DFT results

- Sr$_{2}$BiZnO$_{5}$ (Cmc2$_{1}$): r2SCAN size of the Zn NMR quadrupolar coupling C$_{Q}$ 26.5 MHz, highest Zn NQR frequency 7.87 MHz
- ScAu$_{2}$Ge (Cmcm): r2SCAN size of the Ge NMR quadrupolar coupling C$_{Q}$ 28.1 MHz, highest Ge NQR frequency 4.51 MHz
- MgMnF5 (P21/c): r²SCAN+U size of the Mn NMR quadrupolar coupling C$_{Q}$ 44.1 MHz, highest Mn NQR frequency 13.2 MHz
- In$_{2}$Ga$_{8}$Al (P4/mmm): r2SCAN size of the Al NMR quadrupolar coupling C$_{Q}$ 1.94 MHz, highest Al NQR frequency 0.581 MHz
- Ca$_{2}$NiPt$_{3}$Al$_{4}$ (P$\bar{4}$m2): r2SCAN size of the Ni NMR quadrupolar coupling C$_{Q}$ 5.83 MHz, highest Ni NQR frequency 2.91 MHz
- Hf$_{2}$CuAl (Amm2): r2SCAN size of the Al NMR quadrupolar coupling C$_{Q}$ 10.1 MHz, highest Al NQR frequency 3.04 MHz
- CaMn$_{2}$PuO$_{6}$ (Cm): r²SCAN+U size of the Mn NMR quadrupolar coupling C$_{Q}$ 4.88 MHz, highest Mn NQR frequency 1.39 MHz
- NiSBr (Pmmn): r²SCAN+rVV10 size of the S NMR quadrupolar coupling C$_{Q}$ 5.16 MHz, highest S NQR frequency 2.90 MHz, V$_{zz}$(Br) -33.4 ×10²¹ V/m², asymmetry parameter of the electric field gradient at Br 0.30, size of the Br NMR quadrupolar coupling C$_{Q}$ 249 MHz, highest Br NQR frequency 127 MHz
- sodalite-type Na$_{4}$Ga$_{3}$Ge$_{3}$O$_{12}$(BH$_{4}$): r2SCAN size of the Ga NMR quadrupolar coupling C$_{Q}$ 1.95 MHz, highest Ga NQR frequency 0.974 MHz, V$_{zz}$(Ge) 0.36 ×10²¹ V/m², asymmetry parameter of the electric field gradient at Ge 0.00, size of the Ge NMR quadrupolar coupling C$_{Q}$ 1.71 MHz, highest Ge NQR frequency 0.286 MHz
- BaCu$_{2}$Ga$_{2}$Al (Cmcm): r2SCAN size of the Cu NMR quadrupolar coupling C$_{Q}$ 8.84 MHz, highest Cu NQR frequency 4.71 MHz, V$_{zz}$(Ga) -5.86 ×10²¹ V/m², asymmetry parameter of the electric field gradient at Ga 0.55, size of the Ga NMR quadrupolar coupling C$_{Q}$ 24.2 MHz, highest Ga NQR frequency 12.7 MHz
- GdCuSnSe2S (Cmcm): r2SCAN size of the Cu NMR quadrupolar coupling C$_{Q}$ 3.96 MHz, highest Cu NQR frequency 2.02 MHz, V$_{zz}$(Sn) -4.35 ×10²¹ V/m², asymmetry parameter of the electric field gradient at Sn 0.25, V$_{zz}$(Se) 3.79 ×10²¹ V/m², asymmetry parameter of the electric field gradient at Se 0.96
- NaSrLaH$_{6}$ (P3): r2SCAN size of the Sr NMR quadrupolar coupling C$_{Q}$ 4.26 MHz, highest Sr NQR frequency 0.710 MHz, V$_{zz}$(La) -9.44 ×10²¹ V/m², asymmetry parameter of the electric field gradient at La 0.00, size of the La NMR quadrupolar coupling C$_{Q}$ 47.0 MHz, highest La NQR frequency 10.1 MHz
- Cu$_{2}$BeSiS$_{4}$ (I$\bar{4}$2m): r2SCAN size of the Be NMR quadrupolar coupling C$_{Q}$ 0.189 MHz, highest Be NQR frequency 0.094 MHz, V$_{zz}$(Si) 0.93 ×10²¹ V/m², asymmetry parameter of the electric field gradient at Si 0.00, V$_{zz}$(S) 10.8 ×10²¹ V/m², asymmetry parameter of the electric field gradient at S 0.54
- La$_{2}$CoNiSn$_{4}$ (Amm2): r2SCAN size of the Ni NMR quadrupolar coupling C$_{Q}$ 5.49 MHz, highest Ni NQR frequency 2.75 MHz
- Ag2HgTeBr2 (Cmc21): r²SCAN+rVV10 size of the Br NMR quadrupolar coupling C$_{Q}$ 49.1 MHz, highest Br NQR frequency 27.1 MHz
- K$_{2}$LiCuCl$_{6}$ (P2$_{1}$/c): r²SCAN+rVV10 size of the Li NMR quadrupolar coupling C$_{Q}$ 0.287 MHz, highest Li NQR frequency 0.144 MHz, V$_{zz}$(Cu) -18.1 ×10²¹ V/m², asymmetry parameter of the electric field gradient at Cu 0.01, size of the Cu NMR quadrupolar coupling C$_{Q}$ 96.4 MHz, highest Cu NQR frequency 48.2 MHz
- Ba$_{2}$Pt$_{2}$Ga (C2/c): r2SCAN size of the Ga NMR quadrupolar coupling C$_{Q}$ 12.0 MHz, highest Ga NQR frequency 6.10 MHz
- ScMgSb (P4/nmm): r2SCAN size of the Mg NMR quadrupolar coupling C$_{Q}$ 8.49 MHz, highest Mg NQR frequency 2.55 MHz, V$_{zz}$(Sb) -4.31 ×10²¹ V/m², asymmetry parameter of the electric field gradient at Sb 0.00, size of the Sb NMR quadrupolar coupling C$_{Q}$ 56.6 MHz, highest Sb NQR frequency 17.0 MHz
- Mn$_{4}$AuGaN$_{2}$ (P$\bar{6}$m2): r2SCAN size of the N NMR quadrupolar coupling C$_{Q}$ 0.253 MHz, highest N NQR frequency 0.217 MHz
- ScCoCu (Imma): r2SCAN size of the Co NMR quadrupolar coupling C$_{Q}$ 19.7 MHz, highest Co NQR frequency 3.80 MHz, V$_{zz}$(Cu) -5.18 ×10²¹ V/m², asymmetry parameter of the electric field gradient at Cu 0.52, size of the Cu NMR quadrupolar coupling C$_{Q}$ 27.6 MHz, highest Cu NQR frequency 14.4 MHz
- Cu$_{2}$FeInS$_{4}$ (I$\bar{4}$2m): r2SCAN size of the S NMR quadrupolar coupling C$_{Q}$ 9.11 MHz, highest S NQR frequency 4.58 MHz
- CsUI$_{6}$ (R$\bar{3}$): r²SCAN+U size of the I NMR quadrupolar coupling C$_{Q}$ 327 MHz, highest I NQR frequency 97.1 MHz
- Cu$_{2}$ZnF$_{8}$ (P2$_{1}$/c): r2SCAN size of the Zn NMR quadrupolar coupling C$_{Q}$ 5.71 MHz, highest Zn NQR frequency 1.55 MHz
- CaBeO$_{2}$ (P3$_{1}$21): r2SCAN size of the Be NMR quadrupolar coupling C$_{Q}$ 0.423 MHz, highest Be NQR frequency 0.213 MHz, V$_{zz}$(O) 2.95 ×10²¹ V/m², asymmetry parameter of the electric field gradient at O 0.28, size of the O NMR quadrupolar coupling C$_{Q}$ 1.82 MHz, highest O NQR frequency 0.539 MHz